{"compound": "P substituting for Si at the coincidence interface of Pnma NiSi(010) with Ta-terminated WC-type TaN(0001)", "system": "one solute atom per 1.42 nm², matched at 5:19 surface cells, rotated by 7.4°, TaN strained by 3.5% and -3%", "method": "RPBE", "remark": "not checked against measurements; an idealized interface, with no sites tried inside the TaN", "segregation energy from a substitutional site in bulk NiSi (negative if bound) (most stable site) [eV]": -0.38}